Computed values

According to r2SCAN+rVV10, SiH2Cl2 on bare WC(0001) (W termination) (molecular adsorption, coverage 1.14 nm⁻²) (remark: at best metastable, as a reacted form is lower in r2SCAN+rVV10) has a d_min(Si_ads-W_surf) of 2.51 angstrom, a d_min(Cl_ads-W_surf) of 2.65 angstrom, a d_min(H_ads-W_surf) of 1.84 angstrom, a largest Δr(Si–H) upon adsorption of 0.223 angstrom and a largest Δr(Si–Cl) upon adsorption of 0.135 angstrom.